Computed values

At the MACE-MPA-0 (machine-learned potential) level, Cd_Al in CsCl-type PdAl (sublattice concentration 1/16) shows a substitutional energy of 1.0 eV.

According to DSH, Ni2VPO7 (Cm, No. 8) has a calculated widest band gap in the vicinity of the Fermi level of 4.575 eV, a calculated gap between the highest occupied and lowest unoccupied levels of 4.575 eV and a maximum spin magnetic moment on a single atom of 1.842 μ_B.

According to MACE-MPA-0 (machine-learned potential), BaFeRhP2 (I-4m2, No. 119) has a B0 of 77 GPa.

At the DFT-PBEsol level, the (101) Hf5Fe4Al surface (P4/mmm, No. 123) (t_film = 12.2 Å) shows a surface energy γ of 2.6 J m-2.

At the DFT (r2SCAN) level, Y3Pd2Al (P4/mmm, No. 123) shows a lattice parameter a of 3.506 Å, a c lattice constant of 10.85 Å, a calculated density of 6.308 g cm⁻³, an average nearest-neighbor distance of 3.038 Å and a shortest interatomic distance of 3.007 Å.

According to r²SCAN+D3(BJ), Ag_Hg in Na2HgSnSe4 (I-4, No. 82) (sublattice concentration 1/4) has a calculated widest band gap in the vicinity of the Fermi level of 0.953 eV and a calculated gap between the highest occupied and lowest unoccupied levels of 0.298 eV.

According to TM, the (11-20) InGaTe surface (P3m1, No. 156) (t_film = 6.2 Å) has a DOS near EF (about ±0.2 eV) of 0.203 states/eV per atom.

According to DFT (r2SCAN), Mn_W in WMoCuAl5 (P4/mmm, No. 123) (sublattice concentration 1/4) has a DOS near EF (about ±0.4 eV) of 0.168 states/eV per atom, an electron spin polarization in an energy window around EF of -3.00 %, a net spin magnetic moment per cell of 1.465 μ_B and a maximum spin magnetic moment on a single atom of 2.508 μ_B.

According to DFT-PBEsol, neutral V_In (12-fold site) in Ca3Zn8In3 (C2/m, No. 12) (cell size N_atoms = 28) has a DOS near EF (about ±0.4 eV) of 0.460 states/eV per atom.

At the r²SCAN+SOC level, In substituting for Zn in Ba4Mg3Zn (P4/mmm) (1 in 4) (remark: doubtful: it includes the strain energy of another functional's geometry) shows a substitutional energy of -0.8 eV.

At the BEEF-vdW level, the (100) SrRu2SiP surface (I4mm, No. 107) (t_film = 6.2 Å) shows a WF of 4.1 eV.

At the hybrid DFT (HSE06) level, the (11-20) TaMoN2 surface (P-3m1, No. 164) (t_film = 8.6 Å) shows a calculated bandgap of 0.0 eV.

At the LDA+U level, V4O9N (P1) (close pair) (remark: doubtful: it includes the strain energy of another functional's geometry) shows an energy of the pair relative to the two isolated defects of -0.323 eV.

According to DFT-PBEsol, Ga_Zn (site 1 of 2) in Cu13Zn3 (P-6m2, No. 187) (sublattice concentration 1/9) has a DOS near EF (about ±0.4 eV) of 0.290 states/eV per atom.

According to DFT-PBEsol, Sn substituting for P in MgZnSi2P4 (I-4) (1 in 16) (remark: doubtful) has a substitutional energy of 2.1 eV.

At the DFT (r2SCAN) level, Sb substituting for Se in Cd6SSe2Te3 (Pmm2) (1 in 4) shows a lattice parameter a of 4.493 Å, a b-axis lattice constant of 13.55 Å, a c lattice constant of 6.255 Å, an average nearest-neighbor distance at the 4-coordinate dopant site of 2.790 Å and a relative variation of the volume per atom of 1.448 %.

According to PET-OMat-S (machine-learned potential), the (100) NaAgIn2Te4 surface (I-42m, No. 121) (t_film = 16.0 Å) has a surface energy γ of 0.4 J m-2.

According to r²SCAN-L, Au_Ni in Zr3CoNiSi3 (Amm2, No. 38) (sublattice concentration 1/6) (remark: doubtful: it includes the strain energy of another functional's geometry) has a substitutional energy of 1.2 eV.

According to DFT-PBEsol, the (100) Ca4PbTe5 surface (I4/mmm, No. 139) (t_film = 4.5 Å) has an E_vac − E_CBM of 3.0 eV.

At the r²SCAN+D3(BJ) level, a sheet of InGeTe3 (P-31m) (4 layers) (remark: doubtful) shows a cleavage energy of 0.3 J m-2.

At the r²SCAN+SOC level, La3IrPd2Sn3 (P-62m) shows a DOS near EF (about ±0.4 eV) of 0.419 states/eV per atom.

According to hybrid DFT (HSE06), Zn2GeSe4 (I-42d, No. 122) has a calculated bandgap of 1.5 eV.

At the hybrid DFT (HSE06) level, neutral V_Al (site 2 of 2) in Ti2NbRu6Al3 (C2/m, No. 12) (24-atom cell, μi = μi(pure element)) (remark: doubtful: it includes the strain energy of another functional's geometry) shows a ΔEf of 5.9 eV.

At the DFT (r2SCAN) level, Ga_Au in Au2Pd3Sn2 (C2/m, No. 12) (sublattice concentration 1/8) shows a substitutional energy of -0.2 eV.